Simulation summary

an unsupported (100) nanosheet comprising 8 cationic layers of t-ZrO2 (P42/nmc) (indexed on a 3.6 × 3.6 × 5.2 Å cell, with 3 H2O taken up on each face per 37 Å² cell) was studied in LDA on r2SCAN+rVV10 geometries (remark: not checked against measurements; it may have no barrier to the lower form; only metastable), where its energy relative to the bulk monoclinic (P21/c) phase and free H2O at 0 K equals -80.6 meV per cation.
polar o-HfO2 (010) (bulk Pmn2_1, free-standing slab, 6 cation layers) (indexed on a 3.4 × 5.1 × 3.8 Å cell, with 1 H2O taken up on each face per 26 Å² cell) was studied in PBEsol on r2SCAN+rVV10 geometries (remark: not checked against measurements), where its energy relative to the bulk monoclinic (P21/c) phase and free H2O at 0 K equals 210.0 meV per cation and its energy of the crystal that it was cut from relative to the bulk monoclinic (P21/c) phase equals 115.1 meV per cation.